* ordered Ge1.5Si1.5N4 (Pm, monoclinic): r2SCAN meta-GGA calculated minimum vertical band gap 3.885 eV
* NaZnCO3F (P-6m2, hexagonal): HSE06@PBE calculated minimum vertical band gap 3.899 eV
* ordered Ge0.375Si0.625 (P3m1, trigonal), [1-100], [0001] shear strain component = +2.25%: PBE0 calculated minimum vertical band gap 2.003 eV
* AuSbF4 (Cmmm, orthorhombic): HSE06@PBE calculated minimum vertical band gap 2.033 eV
* Zr2WMoS8 (Pm), +1% biaxial strain in the (001) plane: GFN1-xTB (tight binding) (remark: doubtful: it relaxed to a cell whose proportions differ from the given one's by over 8%) calculated minimum vertical band gap 0.256 eV
* GeSi2O6 (C222, orthorhombic), -2.25% biaxial strain parallel to (001): DFT (PBE) calculated minimum vertical band gap 4.687 eV
* CdPbO2 (P21/m, monoclinic): PBE+D3(BJ) calculated minimum vertical band gap 0.878 eV
* orthorhombic barium metatitanate: GW (G0W0 from PBE) calculated minimum vertical band gap 4.491 eV [measured: BaTiO3 (P4mm): smallest direct gap 3.05 eV (298 K, optical absorption)]
* ordered Cs0.6Rb0.4Br0.4I0.6 (I4/mmm, tetragonal), uniaxially strained by +2.4% along [001]: HSE06+D3(BJ) calculated minimum vertical band gap 4.744 eV
* ordered Sc0.8In0.2N (R-3m, rhombohedral): r2SCAN meta-GGA calculated minimum vertical band gap 1.795 eV
* InAl5P6 (Cm, monoclinic), -3% strain along the [010] axis, no transverse cell relaxation: DFT (PBE) calculated minimum vertical band gap 1.938 eV
* AlBN2 (P3m1, trigonal): GW (G0W0 from PBE) calculated minimum vertical band gap 6.572 eV
* 4H-Ge (P63/mmc), -3% biaxial strain in the (0001) plane: PBE0 calculated minimum vertical band gap 1.242 eV
* 10H-SiC (P3m1): HSE06@PBE calculated minimum vertical band gap 4.173 eV [measured: SiC (cubic, F-43m): smallest direct gap 6.0 eV (300 K)]
* MoSeTe (P-6m2, hexagonal): HSE06@PBE calculated minimum vertical band gap 1.162 eV
* ordered In0.5Al0.5Sb (P-4m2, tetragonal), -2.25% biaxial strain parallel to (001): GW (G0W0 from PBE) calculated minimum vertical band gap 1.248 eV